Computed values

1. Cs₂Hg₃I₈·H₂O (space group Cm): r2SCAN+rVV10 electron density of states mass 0.34 m_e, effective density of conduction states at 300 K 5e+18 per cm³, distance to the next conduction band 0.64 eV, hole mass 1.9 m_e, hole density of states mass 2.5 m_e, effective density of valence states at 300 K 1e+20 per cm³